Within HSE12, an orthorhombic Rb3TaSe2Po2(110) slab [Fmm2, #42] (slab thickness = 8.5 Å) (remark: doubtful: it includes the strain energy of another functional's geometry) is found to have a surface energy γ of 0.14 J/m².

a monoclinic AgAu3Sn(001) slab [C2/c, #15] (slab thickness = 9.7 Å) was studied in optB88-vdW (remark: doubtful: it includes the strain energy of another functional's geometry), where its surface energy γ equals 0.76 J/m².

an orthorhombic NbPt2(110) slab [Immm, #71] (slab thickness = 6.8 Å) was studied in MACE-MPA-0 (machine-learned potential), where its surface energy γ equals 1.82 J/m².

Within r2SCAN, a hexagonal ScCu3Ga2(10-10) slab [P6_3/mmc, #194] (slab thickness = 7.2 Å) is found to have a surface energy γ of 1.53 J/m².

Within SevenNet-l3i5 (machine-learned potential), a monoclinic Hf2NbVN4(010) slab [Cm, #8] (slab thickness = 6.2 Å) is found to have a surface energy γ of 2.16 J/m².

a hexagonal Mg3Y3Ir2Au(10-10) slab [P-62m, #189] (slab thickness = 19.1 Å) was studied in MACE-MPA-0 (machine-learned potential), where its surface energy γ equals 1.11 J/m².

The (010) surface of MnAlB [C2/m] (8.7 Å film) was studied in PBEsol, where its surface energy γ equals 2.68 J/m².

Within LDA, a tetragonal VCr8(100) slab [I4/mmm, #139] (slab thickness = 17.0 Å) (remark: doubtful: it includes the strain energy of another functional's geometry) is found to have a surface energy γ of 4.42 J/m².

a rhombohedral SrCa2Zn2Ga2(11-20) slab [R-3m, #166] (slab thickness = 11.2 Å) was studied in r2SCAN+SOC (remark: doubtful: it includes the strain energy of another functional's geometry), where its surface energy γ equals 0.92 J/m².

Within r2SCAN, an orthorhombic V2TiO5(001) slab [Cmcm, #63] (slab thickness = 14.6 Å) is found to have a surface energy γ of 1.19 J/m².

The (010) surface of Sr3SSe2 [Immm] (9.2 Å film) was studied in MACE-MPA-0+D3(BJ) (machine-learned potential), where its surface energy γ equals 0.56 J/m².

Within PBEsol, the (001) surface of ScNbGe [P4/nmm] (22.1 Å film) is found to have a surface energy γ of 1.16 J/m².